DFT results

Compound, Symmetry, Case, Method, Mean lattice constant a (of the host's cell) [Å]
elemental silicon (Si), "Fd-3m, cubic", "ordered alloy with gallium at a site fraction x = 1/16 on the silicon sublattice, neutral Si15Ga cell of symmetry F-43m", DFT (PBEsol), 5.451